Calculated properties

Compound & Symmetry & Case & Functional & Result \\
\hline
ordered In$_{0.5}$Ga$_{0.5}$S$_{0.5}$Se$_{0.5}$ & R3m, No. 160 & -2% biaxial strain in the (0001) plane & PET-OMat-S+D3(BJ) (machine-learned potential) & volume 24.4 Å³ per atom \\
CaSi$_{2}$ & P6/mmm, No. 191 & on the lattice of BaSi2 & DFT-r2SCAN & density of states within about 0.2 eV of the Fermi energy 0.509 states/eV per atom \\